compound	symmetry	theory	remark	formation energy from the elements [eV/atom]
In2Al5As6Sb	R3m	WC	doubtful: it includes the strain energy of another functional's geometry	-0.32
Li2Ta2Se3S	P3m1	DFT-HSE06	-	-1.22
Ti2MoS2Se4	P3m1	PET-OMat-S (machine-learned potential)	doubtful: it includes the strain energy of another functional's geometry	-0.91
MgIn2S3	P-3m1	DFT-r2SCAN	-	-0.87
SnSeTe	P21/m	HSE06+D3(BJ)	doubtful: it includes the strain energy of another functional's geometry	-0.25
TiIr2Al5	I4/mmm	DFT-HSE06	-	-0.78
TeSe2	P41212	RPA@r2SCAN	-	0.14
LiH3N3C3O3Cl	R3m	DFT-PBEsol	-	-0.94
W5Se6Te4	P-3m1	rev-vdW-DF2	doubtful: it includes the strain energy of another functional's geometry	-0.05
InAl4P4As	R3m	PET-OMat-S (machine-learned potential)	-	-0.50
Li2FeGeSe4	Pmn21	DFT-PBEsol	-	-0.58
SnGeSe2	C2	optB88-vdW	doubtful: it includes the strain energy of another functional's geometry	-0.38